{"compound": "Mo(NH3)Cl3* → MoCl3* + NH3* on the Mo/N-terminated β-Mo2N(001) surface", "method": "harmonic transition-state theory on optB88-vdW//rev-vdW-DF2", "remark": "the same calculation in rev-vdW-DF2 missed its lab check on barriers; the program warned about an electronic state; the barrier may be far too high, as the path may not begin at the reactant's lowest pose", "log10 of the backward rate constant in s⁻¹ (300 °C, per site at unit coverages)": 6.0}